Computed values

| formula | system | theory | remark | ¹⁷O C_Q [MHz] | electric-field-gradient (EFG) asymmetry η |
|---|---|---|---|---|---|
| low-density a-InGaZnO4 model with ρ = 5.24 g·cm⁻³ | O atom (bonded to 2 Ga and 2 Zn; to 2 Ga and 1 Zn without the defect; 2.88 Å from the defect) at an O vacancy (charge 0; the missing O was bonded to 1 In, 1 Ga and 1 Zn; nearest metals In at 1.4 Å, Ga at 1.4 Å, Zn at 2.6 Å, Zn at 3.4 Å and Zn at 3.5 Å) | r²SCAN | such values missed their lab check; a learned potential made the glass | 3.65 | 0.86 |